Computed values

Within PET-MAD-S 1.6 (machine-learned potential), Ta$_{5}$Au (space group Cmmm, #65) is found to have a bulk elastic modulus of 170 GPa.
Within PET-OMat-S (machine-learned potential), Ga4BP5 (space group R3m) is found to have a bulk elastic modulus of 84 GPa.